DFT results

Formula & Symmetry & System & Method & Result & experiment \\
\hline
Mn$_{3}$Cr$_{3}$BP$_{2}$ & #189 & - & DFT-PBE & net magnetization 0.65 μB/atom & - \\
Ti3Fe4Sb3 & P3m1 & - & DFT (r2SCAN) & formation energy from the elements -0.25 eV atom⁻¹ & - \\
LiFe2OF5 & Cm & - & PBE+U & calculated smallest valence-to-conduction band separation at the same k-point 2.81 eV & - \\
MnF$_{3}$ & #175 & transition: Curie & r2SCAN+U fit to orders & MFA Curie temperature from a fit to different magnetic orderings 264 K; Curie-Weiss temperature from energy mapping 264 K; magnon bandwidth W from a fit to the energies of magnetic configurations 58 meV; spin wave stiffness coefficient from exchange constants fitted to spin configurations 67 meV Å² & MnF3 (C2/c): Curie-Weiss temperature 8 K (Curie-Weiss fit above about 50 K, magnetic susceptibility) \\
Bi$_{2}$EuLi$_{3}$ & #164 & - & PBEsol with Hubbard-I f levels & calculated E$_{g}$ in the Hubbard-I limit (zero or 4f-level-limited) 0.0 eV & - \\
Os$_{6}$UThB$_{2}$ & #225 & - & DFT (r2SCAN) & formation energy from the elements -0.24 eV atom⁻¹ & - \\
SnMnO$_{4}$ & #14 & - & r2SCAN+rVV10 & ρ$_{calc}$ 6.24 g/cc; cohesive energy E$_{c}$ 5.02 eV atom⁻¹ & - \\
Ra3CoO5 & R3c & - & r2SCAN+U & first-step weight loss due to O$_{2}$ release 2.0 % & - \\
BaNa$_{2}$Se$_{2}$ & #36 & - & r2SCAN+rVV10 & formation energy from the elements -1.67 eV atom⁻¹ & - \\
Fe$_{3}$O$_{4}$ & #74 & - & r2SCANh & calculated E$_{gap}$ 0.00 eV & - \\
CdMn4O5 & I-4 & - & PBE+U & ρ$_{calc}$ 4.73 g/cc & - \\
LaNi3P2 & P6/mmm & - & DFT (r2SCAN) & mean atomic volume 14.5 A^3/atom & - \\
PdCdCl$_{6}$ & #5 & - & r2SCAN+rVV10 & formation energy from the elements -0.92 eV atom⁻¹ & - \\
VLi$_{3}$S$_{4}$ & #215 & - & hybrid DFT (HSE06) & calculated E$_{gap}$ 3.00 eV & - \\
Ba$_{3}$Ag$_{2}$O$_{5}$Br & #123 & - & r2SCAN+rVV10 & net magnetization 0.00 μB/atom & - \\
Cs2CrSe2 & Ibam & - & r2SCANh & band gap calculated with the r2SCANh hybrid functional 1.76 eV; ΔE$_{g}$ (smallest vertical gap minus band gap, r²SCANh) 0.07 eV & - \\
Cu$_{3}$LiBrCl$_{3}$ & #160 & - & r2SCAN+rVV10 & mean atomic volume 19.9 A^3/atom & - \\
MnAgNaI$_{4}$ & #82 & - & r2SCAN+rVV10 & mean atomic volume 38.1 A^3/atom & - \\
PaRbF$_{6}$ & #163 & - & hybrid DFT (HSE06) & calculated smallest valence-to-conduction band separation at the same k-point 6.90 eV & - \\
CdCs$_{2}$IBr$_{3}$ & #9 & - & DFT (r2SCAN) & calculated E$_{gap}$ 3.95 eV & - \\
HfZrBr4 & Pmn21 & - & r2SCAN+rVV10 & formation energy from the elements -1.41 eV atom⁻¹ & - \\
NaFe(TeO3)2 & P21/c & - & DFT (r2SCAN) & net magnetization 0.00 μB/atom & - \\
FeMnSbO$_{6}$ & #102 & - & r2SCAN+rVV10 & ρ$_{calc}$ 5.87 g/cc; energy relative to competing phases 12 meV/atom; cohesive energy E$_{c}$ 4.93 eV atom⁻¹ & - \\
GaCo$_{3}$Mn$_{4}$C & #129 & - & DFT (r2SCAN) & ρ$_{calc}$ 7.49 g/cc; cohesive energy E$_{c}$ 4.30 eV atom⁻¹; total DOS at the Fermi energy 0.478 per eV per atom & - \\
CaGeB$_{2}$O$_{6}$ & #148 & - & DFT (r2SCAN) & calculated smallest valence-to-conduction band separation at the same k-point 5.74 eV & - \\
AlLi$_{2}$BO$_{4}$ & #82 & - & hybrid DFT (HSE06) & calculated E$_{gap}$ 7.96 eV & - \\
CdAgLaAs$_{2}$ & #156 & - & r2SCAN+rVV10 & bulk elastic modulus 73 GPa & - \\
SnMgLi$_{2}$ & #225 & - & DFT-PBE & ρ$_{calc}$ 3.49 g/cc; energy relative to competing phases 21 meV/atom; cohesive energy E$_{c}$ 2.31 eV atom⁻¹; total DOS at the Fermi energy 0.23 per eV per atom & - \\
MoGdGe & #129 & - & DFT (r2SCAN) & mean atomic volume 20.3 A^3/atom & - \\
Co$_{3}$LiN & #221 & - & DFT (r2SCAN) & maximum local moment m$_{max}$ 1.66 Bohr magnetons; magnetic polarization J 1.12 T; absolute spin polarisation at the Fermi level 57 %; E(lowest non-FM order) − E(FM) 87 meV per magnetic atom & - \\
Tc$_{3}$U$_{3}$Th$_{4}$ & #186 & no spin & DFT (r2SCAN) & ρ$_{calc}$ 12.91 g/cc; cohesive energy E$_{c}$ 5.92 eV atom⁻¹; total DOS at the Fermi energy 1.215 per eV per atom & - \\
Be$_{2}$YC$_{2}$ & #164 & - & DFT (r2SCAN) & ρ$_{calc}$ 4.12 g/cc; energy relative to competing phases 201 meV/atom; cohesive energy E$_{c}$ 5.55 eV atom⁻¹; total DOS at the Fermi energy 0.38 per eV per atom & - \\